DFT results

tantalum diboride (TaB2) (P6/mmm), one O atom captured by the B monovacancy
functional: r2SCAN
remark: not checked against measurements; the real crystal is probably full of vacancies, unlike this ideal one
log₁₀(N_vac/N_host) for a trapped O fraction of 0.5 at T = 100 °C: -8.2
log₁₀(N_vac/N_host) for a trapped O fraction of 0.5 at T = 400 °C: -4.9
log₁₀(N_vac/N_host) for a trapped O fraction of 0.5 at T = 800 °C: -3.4